SCAN gives SiSn in Pm-3m (remark: doubtful: it includes the strain energy of another functional's geometry) a structural energy difference relative to the P-3m1 form of 460.4 meV/atom. PBE+D2 predicts that gamma-copper iodide has a structural energy difference relative to the P-3m1 form of 8.28 meV/atom. SCAN predicts that ordered Ta<sub>0.5</sub>Nb<sub>0.5</sub>C in P3m1, trigonal (remark: doubtful: it includes the strain energy of another functional's geometry) has a structural energy difference relative to the P-3m1 form of -1.14 meV/atom.